Computed values

With r2SCAN, we obtain for the Bi<sub>2</sub>CaO<sub>6</sub>(100) surface (P4<sub>2</sub>/mnm, tetragonal) (top layer O, then 2 O and CaBi<sub>2</sub>) a WF of 4.61 eV.